| formula | case | functional | remark | energy relative to the wurtzite film [meV per formula unit] |
|---|---|---|---|---|
| h-BN-like ZnO with 16.7% Mg substitution on the cation sublattice, layers constrained to be planar | in-plane lattice fixed to that of wurtzite (0001) at 0% biaxial strain, one Zn40Mg8O48 special quasirandom structure | HSE06 on r2SCAN+rVV10 geometries | not checked against measurements | 260.6 |
| h-BN-like AlN with 50% Sc substitution on the cation sublattice, layers constrained to be planar | in-plane lattice fixed to that of wurtzite (0001) at +2% biaxial strain, one Al24Sc24N48 special quasirandom structure | r2SCAN+rVV10 | not checked against measurements | 14.6 |
| layered hexagonal (held flat) GaN with Sc on 16.7% of the cation sites | clamped to the wurtzite phase's (0001) plane at -1% biaxial strain, one quasi-random Ga40Sc8N48 cell | DFT-PBEsol | not checked against measurements | 480.7 |
| h-BN-like AlN with 16.7% Sc substitution on the cation sublattice, layers constrained to be planar | in-plane lattice fixed to that of wurtzite (0001) at 0% biaxial strain, one Al40Sc8N48 special quasirandom structure | r2SCAN+rVV10 | not checked against measurements | 330.3 |
| h-BN-like AlN with 16.7% Lu substitution on the cation sublattice, layers constrained to be planar | in-plane lattice fixed to that of wurtzite (0001) at +2% biaxial strain, one Al40Lu8N48 special quasirandom structure | DFT-r2SCAN | not checked against measurements | 257.9 |
| layered hexagonal (held flat) GaN with In on 33.3% of the cation sites | clamped to the wurtzite phase's (0001) plane at +1% biaxial strain, one quasi-random Ga32In16N48 cell | HSE06 on r2SCAN+rVV10 geometries | not checked against measurements | 476.0 |
| h-BN-like GaN with 41.7% Sc substitution on the cation sublattice, layers constrained to be planar | in-plane lattice fixed to that of wurtzite (0001) at -1% biaxial strain, one Ga28Sc20N48 special quasirandom structure | DFT-PBEsol | not checked against measurements | 300.7 |
| h-BN-like Al0.67Sc0.33N with 8.33% Y substitution on the cation sublattice, layers constrained to be planar | in-plane lattice fixed to that of wurtzite (0001) at 0% biaxial strain, one Al28Sc16Y4N48 special quasirandom structure | r2SCAN+rVV10 | not checked against measurements | 223.0 |
| planar layered-hexagonal AlN, constrained flat | +1% biaxial strain relative to the wurtzite phase's (0001) plane | DFT-PBEsol | not checked against measurements | 321.0 |
| layered hexagonal (held flat) GaN with Y on 16.7% of the cation sites | clamped to the wurtzite phase's (0001) plane at -3% biaxial strain, one quasi-random Ga40Y8N48 cell | HSE06 on r2SCAN+rVV10 geometries | not checked against measurements | 538.3 |
| h-BN-like Al0.67Sc0.33N with 8.33% B substitution on the cation sublattice, layers constrained to be planar | in-plane lattice fixed to that of wurtzite (0001) at -3% biaxial strain, one Al28Sc16B4N48 special quasirandom structure | HSE06 on r2SCAN+rVV10 geometries | not checked against measurements | 309.2 |
| h-BN-like AlN with 41.7% Sc substitution on the cation sublattice, layers constrained to be planar | in-plane lattice fixed to that of wurtzite (0001) at +1% biaxial strain, one Al28Sc20N48 special quasirandom structure | r2SCAN+rVV10 | not checked against measurements | 113.5 |